Calculated properties

Compound	Symmetry	Case	Theory	Remark	Result
a-Si₃N₄ with an areal density of 4.3 per nm² for NH₂ and 4.3 per nm² for NH	-	SiCl4 adsorbed, 1.16 nm² cell	rev-vdW-DF2//r2SCAN+rVV10	not checked against measurements; includes a surface proton's move; one patch of a glass that a learned potential made; the slab has a lower form	energy change on adsorption of the intact molecule (negative if bound) -1.02 eV
an extra Mo atom in amorphous TiO2	-	Fermi level at mid-gap	HSE06 on r2SCAN geometries	not checked against measurements; a learned potential made the glass	equilibrium charge state 6 e
amorphous InGaZnO₄	-	Zn atom (bonded to 4 O; 2.80 Å from the defect) at an O vacancy holding one H (charge +1; as H on metal; the missing O was bonded to 1 In and 3 Zn; nearest metals Zn at 1.9 Å, Zn at 2.0 Å, In at 2.0 Å, Zn at 2.8 Å and Zn at 3.3 Å)	HSE06 on r2SCAN geometries	such values missed their lab check; a learned potential made the glass; includes a lasting rearrangement of the glass	electric quadrupole interaction constant C_Q(⁶⁷Zn) -17.2 MHz
rocksalt MgO	-	Ti_{Mg} center, charge +2, atom: Mg with 6 O at 2.05 to 2.15 Å, 3.0 Å from the defect	HSE06 ΔSCF on r2SCAN geometries	such values missed their lab check, which had only other elements; the frozen core may make Mg's shifts 10 to 20% too large	Mg 2p BE shift vs. pristine crystal 0.83 eV
La_Hf–V_O pair at the 180° (100) DW in polar o-phase HfO₂ (Pca2_1)	-	with the tetragonal pattern kept and the polar layers in register, charge +1, defect at (0, 0, 0) and (0.25, -0.25, 0.25) of the non-polar parent's cell, 3-fold O site, one defect per 51 Å² of wall	r2SCAN on r2SCAN+rVV10 geometries	not checked against measurements; the defect changes its form as the wall passes; the defect's form is only metastable; uncorrected for its images' field, which can attract the wall	absolute value of the defect energy difference between the two domains 0.479 eV
hydrogen interstitial defect in amorphous In-Ga-Zn oxide of metal composition In:Ga:Zn = 2:2:1	-	168-atom sample no. 4, Fermi level at the conduction band minimum, against ½H2	HSE06	a learned potential made the glass; not checked against measurements	minimum formation energy among the sites for charge +1 -0.85 eV; E_form at the most stable site (q = -1, hydride only for q = -1) 0.44 eV
reaction Ru(tmm)* → Ru* + tmm* on Ru(0001)	-	tmm: trimethylenemethane	RPBE//rev-vdW-DF2	this method puts whole depositions too far uphill	reaction energy for separately adsorbed reactants and products -0.44 eV
amorphous SiO₂ with 4.1 F/nm²	-	ligand transfer F* + Hhfac → hfac* + HF, which hands hfac to a top Si atom (originally bonded to 3 O and 1 F), 1.45 nm² cell	transition-state theory on r2SCAN+rVV10	this method missed its lab check on barriers; a lower path may exist; one patch of a glass that a learned potential made	log10 of the pseudo-first-order rate constant in s⁻¹ per free site, from the gas at 1 Torr and 150 °C -10.9; log10 of the pseudo-first-order rate constant in s⁻¹ per free site, from the gas at 1 Torr and 250 °C -9.0; log10 of the pseudo-first-order rate constant in s⁻¹ per free site, from the gas at 1 Torr and 350 °C -7.6; log10(k/s⁻¹) from the adsorbed state at 150 °C -5.5; log10(k/s⁻¹) from the adsorbed state at 250 °C -2.2; log10(k/s⁻¹) from the adsorbed state at 350 °C 0.0
isolated P⁰–Zn⁰ atom pair	-	lowest electronic state found, positive if the Zn end is positive	scalar-relativistic r2SCAN	-	μ(R = 1.8 Å) 3.06 D; μ(R = 2 Å) 3.41 D; μ(R = 2.2 Å) 0.44 D
gas-phase dissociative ionization e⁻ + YCl3(NCMe) → YCl2(NCMe)⁺ + Cl + 2 e⁻	-	NCMe: acetonitrile	PBE0-D3(BJ)//ωB97X-D3(BJ)	not checked against measurements	thermochemical reaction threshold ΔE(0 K) 10.78 eV
zincblende AlAs	-	Hᵢ center, charge +1	HSE06	rough, as an atom is too loosely held to be harmonic	on-site IFC of H (softest axis) 0.3 eV/Å²; on-site IFC of H (intermediate axis) 0.3 eV/Å²; on-site spring constant k_max of hydrogen in the direction of greatest stiffness 16.9 eV/Å²
conversion of adsorbed CH₃CH and adsorbed oxygen into adsorbed CH₃C and adsorbed OH on Ir(211)	-	-	harmonic transition-state theory on r2SCAN+rVV10//rev-vdW-DF2	the same calculation in rev-vdW-DF2 missed its lab check on barriers	log10 of the forward rate constant in s⁻¹ at 200 °C, per site at unit coverages -5.0; log10 of the forward rate constant in s⁻¹ at 300 °C, per site at unit coverages -1.9; log10 of the forward rate constant in s⁻¹ at 400 °C, per site at unit coverages 0.3; common logarithm of the rate constant of the back reaction in s⁻¹ per site, at 300 °C and unit coverages -4.8
tetragonal P42/nmc HfO₂ with Sn substituting 12.5% of the cations	-	stress-free, one quasi-random Hf28Sn4O64 cell	PBEsol	not checked against measurements; the tetragonal cell is distorted, and is tetragonal only on average	average ion-clamped dielectric constant ε_∞ 5.11
monoclinic Al₃N₄Y	Cm	P_{N} center, an ordered alloy, on the 2a site with 4 Al neighbours at a mean 2.02 Å	DD-RSH-CAM	this charge state isn't settled	shortest P–N separation, defect charge +3 1.66 angstrom; Δr(P) from the lattice site, q = +3 0.28 angstrom; shortest P–N separation, defect charge +2 1.74 angstrom; Δr(P) from the lattice site, q = +2 0.19 angstrom; shortest P–Al separation, defect charge 0 2.34 angstrom; Δr(P) from the lattice site, q = 0 0.10 angstrom
N on O's site in amorphous Ga-Zn oxide (Ga:Zn = 5:1)	-	at an O site originally bonded to Ga at 1.85 Å, Ga at 1.85 Å, Ga at 1.89 Å, Fermi level at the conduction band minimum, against ½N2 and ½O2	DD-PBE0	a learned potential made the glass; not checked against measurements, and a related check on crystals missed; a single hole may be bound too weakly; one site in one model	formation energy in charge state 0 4.76 eV
monoclinic Al₇BN₈	Cm	Sb_{Al} center, an ordered alloy, on the 4b site with 4 N neighbours at a mean 1.90 Å, with the pure elements as reservoirs	HSE06	not checked against measurements	defect formation energy at mid-gap 5.96 eV; favoured charge state with the Fermi energy at the middle of the band gap 2 e; charge-state +2 formation energy (E_F at the VB maximum) 0.91 eV; charge-state +1 formation energy (E_F at the VB maximum) 3.67 eV; charge-state 0 formation energy (E_F at the VB maximum) 6.45 eV; charge-state -2 formation energy (E_F at the VB maximum) 15.29 eV